Computed values

According to GFN1-xTB (tight binding), 2H-WS2 (space group P63/mmc) (-1.5% biaxial strain in the (0001) plane) has a min. optical phonon freq. at Γ (imag. as negative) of 23.34 cm⁻¹. According to PET-OMat-S (machine-learned potential), MnFePtNi (space group Pmmm) has a min. optical phonon freq. at Γ (imag. as negative) of 130.3 cm⁻¹. According to EAM (force field), CoAg (space group P-6m2) has a min. optical phonon freq. at Γ (imag. as negative) of 107.3 cm⁻¹. According to DFT-PBE, AuScGa2 (space group Fm-3m) has a min. optical phonon freq. at Γ (imag. as negative) of 77.60 cm⁻¹.